Simulation summary

## InGaZnO<sub>4</sub> (space group R3m) doped with 1.4×10²¹ cm⁻³ Re on 11.1% of the Zn sites, crystal with Ga and Zn in separate layers, periodic array of neutral dopants, at the undoped r2SCAN lattice, site symmetry 1, no spin-orbit coupling
r²SCAN results
remark: not checked against measurements; another form is close in energy, and other methods may prefer it
computed mean energy of the second-lowest majority-spin Re d level in the gap (above the valence band edge): 1.37 eV
computed bottom of the second-lowest majority-spin Re d level in the gap (above the valence band edge): 1.35 eV
computed top of the second-lowest majority-spin Re d level in the gap (above the valence band edge): 1.39 eV
filling of the second-lowest majority-spin Re d level in the gap: 100 %
share on Re of the second-lowest majority-spin Re d level in the gap: 68 %